Calculated properties

Calculations on the sodium–gold complex (Na_i–Au_Si) in diamond cubic Si (space group Fd-3m, no. 227) (charge +1, spin 1/2, about Cs symmetry, nucleus: Si with 4 Si at 2.35 to 2.44 Å and 1 Na at 2.79 Å, 4.55 Å from the atom with the most spin, mean of 2 alike) with HSE06 hybrid DFT (remark: the ground state is unsure; the isotropic part lacks core polarization) yield a principal ²⁹Si hyperfine value (smallest in size) of -7.66 MHz, a principal ²⁹Si hyperfine value (middle in size) of -7.80 MHz and a principal ²⁹Si hyperfine value (largest in size) of -16.2 MHz.

Calculations on Be on C's site in 4H-SiC (space group P63mc) (4H polytype, charge +1, spin 3/2, on the quasi-cubic site of C, about C3v symmetry, nucleus: Si with 4 C at 1.87 to 1.89 Å, 4.79 Å from the atom with the most spin, mean of 6 alike) with HSE06 hybrid DFT (remark: this charge is never the stable one; the isotropic part lacks core polarization) yield a principal ²⁹Si hyperfine value (smallest in size) of -1.86 MHz, a principal ²⁹Si hyperfine value (middle in size) of -1.93 MHz and a principal ²⁹Si hyperfine value (largest in size) of -4.68 MHz.

With HSE06 hybrid DFT, we obtain for the hafnium–aluminum complex (HfSi–AlSi) in β-Si3N4 (charge 0, spin 1/2, about Cs symmetry, nucleus: Si with 4 N at 1.69 to 1.76 Å, 3.63 Å from the atom with the most spin, mean of 2 alike) (remark: the isotropic part lacks core polarization) a principal ²⁹Si hyperfine value (smallest in size) of 3.43 MHz, a principal ²⁹Si hyperfine value (middle in size) of 4.05 MHz and a principal ²⁹Si hyperfine value (largest in size) of 4.53 MHz.